(H3O)Cl·H2O (P21)
functional: r²SCAN+rVV10
net magnetic moment: 0.00 μB/atom

SrGe(AsO4)2 (C2/m)
functional: HSE06
volume: 13.3 Å³/atom